At the transition-state theory on r2SCAN+rVV10 level, the reaction O-H* + Ir(MeCp)(chd) → O-Ir(chd)* + MeCpH (Ir(MeCp)(chd) = (1,3-cyclohexadiene)(methylcyclopentadienyl)iridium) on methylated amorphous SiO2 (a model of SiOCH), with 2.8 Si-CH3 and 1.4 OH per nm² (1.45 nm² cell, gas at 10 Pa) (remark: not checked against measurements; one patch of a glass that a learned potential made; the slab may have a lower form) shows an Arrhenius activation energy for desorption of the gaseous product at 250 °C of 1.25 eV, a log10 of the frequency factor for desorption of the gaseous product in s⁻¹ at 250 °C of 18.3 and a base-10 logarithm of the product desorption rate constant in s⁻¹ at 250 °C of 6.3.